| formula | case | theory | La 6s weight in the hole orbital created by vertical ionization [%] | La 5d weight in the hole orbital created by vertical ionization [%] | ionized-orbital character not attributable to occupied free-atom shells (vertical ionization) [%] | root-mean-square orbital radius r_rms of the electron removed by vertical ionization [Å] |
|---|---|---|---|---|---|---|
| gaseous LaS | name: lanthanum monosulfide | ωB97M-V//ωB97X-D3(BJ) | 84 | 8 | 7 | 2.4 |